Calculated properties

Rb₂UBr₅ (rubidium uranium bromide) (Pnma, #62) by r2SCAN+U => site moments (U) 2.79 μB
intermetallic V₅Ru₂Rh (I4/mmm, #139) by r²SCAN => site moments (Ru) -0.29 μB, site moments (Rh) 0.30 μB